Simulation summary

Within SevenNet-0 (machine-learned potential), Cu2CdSiO4 (P-3m1) is found to have a lowest optical phonon frequency at Γ (imaginary shown as negative) of -39.89 1/cm. Within PBEsol, Mg2ZnO3 (Pmmm) (at 3 GPa) is found to have a lowest optical phonon frequency at Γ (imaginary shown as negative) of 127.0 1/cm, an average high-frequency dielectric constant of 3.800 and a direction-averaged n(0) of 1.949.